Formula & Space group & Functional & Result \\
\hline
NiCu & P-3m1 & DFT-r2SCAN & average QTAIM charge of Ni -0.01 e; average QTAIM charge of Cu 0.01 e \\
Ba2Mg3Ag2 & C2/m & DFT-r2SCAN & maximum ρλ over the transport axes 29.5 ×10⁻¹⁶ Ω m²; current spin polarization -5 % \\
MgP4 & P41212 & DFT-r2SCAN & average Bader volume of Mg 6.2 Å^3; average Bader volume of P 23.1 Å^3 \\
tetragonal Ru₄Rh₅ & I4/mmm, tetragonal & DFT-r2SCAN & imaginary part of the interband dielectric function at 0.5 eV 335; imaginary part of the interband dielectric function at 0.75 eV 154; imaginary part of the interband dielectric function at 1 eV 90; imaginary part of the interband dielectric function at 1.25 eV 67; imaginary part of the interband dielectric function at 1.5 eV 56; imaginary part of the interband dielectric function at 2 eV 40 \\